PBEsol predicts that polar orthorhombic HfO2 doped with 6.25% La (cation-site basis) with both compensating (1.56%) and uncompensated (3.12%) vacancies on the O sites (cell and ions relaxed to zero stress, single Hf30La2O61 SQS cell) (remark: not checked against measurements; the gap is narrow, which makes responses unsure) has an arithmetic mean of the Voigt and Reuss bulk moduli of 198 GPa and a polycrystalline shear modulus in the Hill approximation of 98 GPa.
r2SCAN predicts that Pca2₁ HfO2 with 18.8% Ce on the cation sites (cell and ions relaxed to zero stress, single Hf26Ce6O64 SQS cell) (remark: not checked against measurements) has an arithmetic mean of the Voigt and Reuss bulk moduli of 211 GPa and a polycrystalline shear modulus in the Hill approximation of 99 GPa.
HSE06 gives Hf0.5Zr0.5O2:Sb (Pca2₁, 12.5% cation-site substitution, 3.12% of O sites vacant for charge balance) (cell and ions relaxed to zero stress, single Hf14Zr14Sb4O62 SQS cell) (remark: not checked against measurements; uncertain, as one strain is very soft) an arithmetic mean of the Voigt and Reuss bulk moduli of 147 GPa and a polycrystalline shear modulus in the Hill approximation of 74 GPa.
PBEsol gives Pca2_1 Hf0.5Zr0.5O2:(Al,Sc) with 3.12% Al and 3.12% Sc on the cation sublattice and 1.56% charge-compensating V_O on the O sublattice (cell and ions relaxed to zero stress, single Hf15Zr15AlScO63 SQS cell) (remark: not checked against measurements) an arithmetic mean of the Voigt and Reuss bulk moduli of 201 GPa and a polycrystalline shear modulus in the Hill approximation of 98 GPa.
r2SCAN+rVV10 gives P42/nmc-phase HfO2 with 12.5% Al and 6.25% Ce cation substitution, compensated by vacancies on 3.12% of the O sites (cell and ions relaxed to zero stress, single Hf26Al4Ce2O62 SQS cell) (remark: not checked against measurements; the tetragonal cell is distorted, and is tetragonal only on average) an arithmetic mean of the Voigt and Reuss bulk moduli of 180 GPa and a polycrystalline shear modulus in the Hill approximation of 73 GPa.
r2SCAN+rVV10 gives polar orthorhombic (Pca21) HfO2 with Al on 3.12% of the cation sites and F on 1.56% of the anion sites (stress-free, one quasi-random Hf31AlO63F cell) (remark: not checked against measurements) an arithmetic mean of the Voigt and Reuss bulk moduli of 219 GPa and a polycrystalline shear modulus in the Hill approximation of 116 GPa.
PBEsol gives the polar Pca2₁ phase of ZrO2 with 3.12 cat.% Mg and 3.12 cat.% W (cell and ions relaxed to zero stress, single Zr30MgWO64 SQS cell) (remark: not checked against measurements) an arithmetic mean of the Voigt and Reuss bulk moduli of 196 GPa and a polycrystalline shear modulus in the Hill approximation of 99 GPa.
HSE06 gives polar orthorhombic (Pca21) ZrO2 with Sc on 6.25% of the cation sites and V on 6.25% of the cation sites (stress-free, one quasi-random Zr28Sc2V2O64 cell) (remark: not checked against measurements; the polar phase is strongly distorted) an arithmetic mean of the Voigt and Reuss bulk moduli of 175 GPa and a polycrystalline shear modulus in the Hill approximation of 77 GPa.
r2SCAN gives polar orthorhombic (Pca21) HfO2 with Gd on 6.25% of the cation sites and Ta on 6.25% of the cation sites (stress-free, one quasi-random Hf28Gd2Ta2O64 cell) (remark: not checked against measurements) an arithmetic mean of the Voigt and Reuss bulk moduli of 213 GPa and a polycrystalline shear modulus in the Hill approximation of 112 GPa.
r2SCAN+rVV10 gives Cr-doped tetragonal (P42/nmc) ZrO2 with Cr on 18.8% of cation sites and compensating vacancies on 4.69% of O sites (cell and ions relaxed to zero stress, single Zr26Cr6O61 SQS cell) (remark: not checked against measurements; the tetragonal cell is distorted, and is tetragonal only on average) an arithmetic mean of the Voigt and Reuss bulk moduli of 193 GPa and a polycrystalline shear modulus in the Hill approximation of 84 GPa.
HSE06 gives polar orthorhombic (Pca21) Hf0.5Zr0.5O2 with Cd on 9.38% of the cation sites and compensating vacancies on 4.69% of the O sites (stress-free, one quasi-random Zr15Hf14Cd3O61 cell) (remark: not checked against measurements; the polar phase is strongly distorted; a more distorted form of the stress-free polar phase is lower) an arithmetic mean of the Voigt and Reuss bulk moduli of 191 GPa and a polycrystalline shear modulus in the Hill approximation of 73 GPa.
r2SCAN+rVV10 gives P42/nmc-phase ZrO2 with 3.12% Si cation substitution and uncompensated vacancies on 1.56% of the O sites (cell and ions relaxed to zero stress, single Zr31SiO63 SQS cell) (remark: not checked against measurements) an arithmetic mean of the Voigt and Reuss bulk moduli of 194 GPa and a polycrystalline shear modulus in the Hill approximation of 69 GPa.
LDA gives Hf0.5Zr0.5O2:Sm (Pca2₁, 12.5% cation-site substitution, 3.12% of O sites vacant for charge balance) (cell and ions relaxed to zero stress, single Hf14Zr14Sm4O62 SQS cell) (remark: not checked against measurements; the polar phase is strongly distorted) an arithmetic mean of the Voigt and Reuss bulk moduli of 219 GPa and a polycrystalline shear modulus in the Hill approximation of 89 GPa.
r2SCAN predicts that ZrO2:Zn (Pca2₁, 9.38% cation-site substitution, 4.69% of O sites vacant for charge balance) (cell and ions relaxed to zero stress, single Zr29Zn3O61 SQS cell) (remark: not checked against measurements) has an arithmetic mean of the Voigt and Reuss bulk moduli of 193 GPa and a polycrystalline shear modulus in the Hill approximation of 83 GPa.
PBEsol gives the polar Pca2₁ phase of ZrO2 with 3.12 cat.% Mg and 6.25 cat.% Ta (cell and ions relaxed to zero stress, single Zr29Ta2MgO64 SQS cell) (remark: not checked against measurements) an arithmetic mean of the Voigt and Reuss bulk moduli of 202 GPa and a polycrystalline shear modulus in the Hill approximation of 101 GPa.
HSE06 predicts that the polar Pca2₁ phase of ZrO2 with 3.12 cat.% Gd and 3.12 cat.% Nb (cell and ions relaxed to zero stress, single Zr30GdNbO64 SQS cell) (remark: not checked against measurements) has an arithmetic mean of the Voigt and Reuss bulk moduli of 200 GPa and a polycrystalline shear modulus in the Hill approximation of 105 GPa.
PBEsol gives polar orthorhombic (Pca21) HfO2 with Sn on 25% of the cation sites (stress-free, one quasi-random Hf24Sn8O64 cell) (remark: not checked against measurements) an arithmetic mean of the Voigt and Reuss bulk moduli of 136 GPa and a polycrystalline shear modulus in the Hill approximation of 93 GPa.
r2SCAN+rVV10 gives C-doped tetragonal HfO2 (P42/nmc) with 3.12% of the cation sites substituted (cell and ions relaxed to zero stress, single Hf31CO64 SQS cell) (remark: not checked against measurements; the tetragonal cell is distorted, and is tetragonal only on average) an arithmetic mean of the Voigt and Reuss bulk moduli of 196 GPa and a polycrystalline shear modulus in the Hill approximation of 67 GPa.
PBEsol predicts that polar orthorhombic (Pca21) ZrO2 with Ga on 3.12% of the cation sites and Ta on 3.12% of the cation sites (stress-free, one quasi-random Zr30GaTaO64 cell) (remark: not checked against measurements) has an arithmetic mean of the Voigt and Reuss bulk moduli of 199 GPa and a polycrystalline shear modulus in the Hill approximation of 100 GPa.
LDA predicts that Pca2_1 HfO2:(Y,Sc) with 3.12% Y and 3.12% Sc on the cation sublattice and 1.56% charge-compensating V_O on the O sublattice (cell and ions relaxed to zero stress, single Hf30YScO63 SQS cell) (remark: not checked against measurements) has an arithmetic mean of the Voigt and Reuss bulk moduli of 233 GPa and a polycrystalline shear modulus in the Hill approximation of 112 GPa.
r2SCAN+rVV10 gives Co-doped tetragonal (P42/nmc) HfO2 with Co on 9.38% of cation sites and compensating vacancies on 4.69% of O sites (cell and ions relaxed to zero stress, single Hf29Co3O61 SQS cell) (remark: not checked against measurements; the tetragonal cell is distorted, and is tetragonal only on average) an arithmetic mean of the Voigt and Reuss bulk moduli of 216 GPa and a polycrystalline shear modulus in the Hill approximation of 89 GPa.
r2SCAN+rVV10 gives P21/c Hf0.5Zr0.5O2 with 18.8% of the cations replaced by Er, charge-balanced by O vacancies at 4.69% site concentration (cell and ions relaxed to zero stress, single Hf13Zr13Er6O61 SQS cell) (remark: not checked against measurements) an arithmetic mean of the Voigt and Reuss bulk moduli of 179 GPa and a polycrystalline shear modulus in the Hill approximation of 86 GPa.
r2SCAN predicts that Al-doped polar orthorhombic HfO2 (Pca2₁) with Al on 12.5% of cation sites, compensating vacancies on 3.12% of O sites, and the dopants filling adjacent cation planes normal to b in turn (Hf28Al4O62 supercell, zero stress) (remark: not checked against measurements) has an arithmetic mean of the Voigt and Reuss bulk moduli of 194 GPa and a polycrystalline shear modulus in the Hill approximation of 99 GPa.
r2SCAN+rVV10 gives Hf0.5Zr0.5O2 in the monoclinic P21/c structure, La content 6.25% of cation sites, oxygen-vacancy content 1.56% compensating and 1.56% uncompensated, per oxygen site (cell and ions relaxed to zero stress, single Hf15Zr15La2O62 SQS cell) (remark: not checked against measurements; the gap is narrow, which makes responses unsure) an arithmetic mean of the Voigt and Reuss bulk moduli of 162 GPa and a polycrystalline shear modulus in the Hill approximation of 90 GPa.
r2SCAN+rVV10 predicts that HfO2:Ba,Nb (3.12 and 6.25 cat%, respectively) in the monoclinic P21/c phase (cell and ions relaxed to zero stress, single Hf29Nb2BaO64 SQS cell) (remark: not checked against measurements) has an arithmetic mean of the Voigt and Reuss bulk moduli of 176 GPa and a polycrystalline shear modulus in the Hill approximation of 98 GPa.
HSE06 gives HfO2:Sr (Pca2₁, 9.38% cation-site substitution, 4.69% of O sites vacant for charge balance) (cell and ions relaxed to zero stress, single Hf29Sr3O61 SQS cell) (remark: not checked against measurements; the polar phase is strongly distorted; uncertain, as one strain is very soft) an arithmetic mean of the Voigt and Reuss bulk moduli of 169 GPa and a polycrystalline shear modulus in the Hill approximation of 40 GPa.
r2SCAN predicts that Hf0.5Zr0.5O2:Pb (Pca2₁, 6.25% cation-site substitution, 3.12% of O sites vacant for charge balance) (cell and ions relaxed to zero stress, single Hf15Zr15Pb2O62 SQS cell) (remark: not checked against measurements) has an arithmetic mean of the Voigt and Reuss bulk moduli of 185 GPa and a polycrystalline shear modulus in the Hill approximation of 98 GPa.
r2SCAN predicts that Si-doped polar orthorhombic (Pca2_1) Hf0.5Zr0.5O2 with Si on 6.25% of the cation sites and uncompensated vacancies on 1.56% of the O sites (cell and ions relaxed to zero stress, single Hf15Zr15Si2O63 SQS cell) (remark: not checked against measurements; the polar phase is strongly distorted; uncertain, as one strain is very soft) has an arithmetic mean of the Voigt and Reuss bulk moduli of 177 GPa and a polycrystalline shear modulus in the Hill approximation of 68 GPa.
LDA gives Ta- and N-doped o-ZrO2 (Pca2₁), Ta on 3.12% of cation sites and N on 1.56% of anion sites (cell and ions relaxed to zero stress, single Zr31TaO63N SQS cell) (remark: not checked against measurements) an arithmetic mean of the Voigt and Reuss bulk moduli of 226 GPa and a polycrystalline shear modulus in the Hill approximation of 111 GPa.
LDA predicts that Pca2₁ Hf0.5Zr0.5O2 with 3.12% Si on the cation sites (cell and ions relaxed to zero stress, single Zr16Hf15SiO64 SQS cell) (remark: not checked against measurements) has an arithmetic mean of the Voigt and Reuss bulk moduli of 227 GPa and a polycrystalline shear modulus in the Hill approximation of 111 GPa.
HSE06 gives Hf0.5Zr0.5O2:Al (Pca2₁, 18.8% cation-site substitution, 4.69% of O sites vacant for charge balance) (cell and ions relaxed to zero stress, single Hf13Zr13Al6O61 SQS cell) (remark: not checked against measurements) an arithmetic mean of the Voigt and Reuss bulk moduli of 134 GPa and a polycrystalline shear modulus in the Hill approximation of 85 GPa.
r2SCAN+rVV10 predicts that P21/c ZrO2 with 6.25% of the cations replaced by Co, charge-balanced by O vacancies at 3.12% site concentration (cell and ions relaxed to zero stress, single Zr30Co2O62 SQS cell) (remark: not checked against measurements) has an arithmetic mean of the Voigt and Reuss bulk moduli of 182 GPa and a polycrystalline shear modulus in the Hill approximation of 85 GPa.